crystal, space group, functional, remark, highest phonon wavenumber at q = 0 (without LO–TO splitting) [cm⁻¹]
CaIn2SnBi2, Pmc21, DFT (r2SCAN), without LO-TO splitting, 185
intermetallic Mg2AuSn, P4/mmm, PET-OMat-S (machine-learned potential), without LO-TO splitting, 220
La3PSe2, C2/m, DFT (PBEsol), without LO-TO splitting, 263
SSeTl4, C2/m, PET-OMat-S (machine-learned potential), without LO-TO splitting, 165
intermetallic Pt2CuAl, I4/mmm, DFT (PBEsol), without LO-TO splitting, 289
Sc3BiTe2 (scandium bismuth telluride), Immm, PET-OMat-S (machine-learned potential), without LO-TO splitting, 201
Ca2CrO6Sb, P21/c, MACE-MPA-0 (machine-learned potential), without LO-TO splitting, 718
La3In2Ge (lanthanum indium germanide), P-3m1, PET-MAD-S 1.6 (machine-learned potential), without LO-TO splitting, 136
V4Ni2P3, Amm2, DFT (PBEsol), without LO-TO splitting, 457
CCaNNi, P4/nmm, MACE-MPA-0 (machine-learned potential), without LO-TO splitting, 1327
intermetallic BaCu2Al, P63/mmc, PET-OMat-S (machine-learned potential), without LO-TO splitting, 296
CoGeNiSi, Pmm2, PET-OMat-S (machine-learned potential), doubtful: it relaxed to a cell whose proportions differ from the given one's by over 8%; without LO-TO splitting, 342
MgPbSnSe3 (magnesium lead tin selenide), P3m1, DFT (PBEsol), without LO-TO splitting, 226
intermetallic NiAgCu2In2, P3m1, DFT (PBEsol), without LO-TO splitting, 199
AlC2Nb4Si, P-6m2, MACE-MPA-0 (machine-learned potential), without LO-TO splitting, 509
Pt3Al2, P63/mmc, PET-OMat-S (machine-learned potential), without LO-TO splitting, 423
La2Cu3Ga6, P-62m, PET-OMat-S (machine-learned potential), without LO-TO splitting, 226
intermetallic Ca3PtGa3Sn2, P-62m, DFT (PBEsol), without LO-TO splitting, 221
Pd2AuIn2, P4/mbm, MACE-MPA-0 (machine-learned potential), without LO-TO splitting, 185
Ca2BiS (calcium bismuth sulfide), R-3m, DFT (PBEsol), without LO-TO splitting, 240
Re2SSe3, P-1, rVV10, without LO-TO splitting, 413
TlCl2Br, Cm, PET-OMat-S+D3(BJ) (machine-learned potential), without LO-TO splitting, 230
KGaSe2 (potassium gallium selenide), C2/c, DFT (PBEsol), without LO-TO splitting, 280
Sr3Al2O6, I4/mmm, rigid-ion Morse (force field), without LO-TO splitting, 746